First-principles data

hexagonal Nb2AlB6 [#191]
functional: r2SCAN
bulk modulus: 247 GPa

trigonal Y2Pd12Ge7 [#147]
functional: r2SCAN
bulk modulus: 147 GPa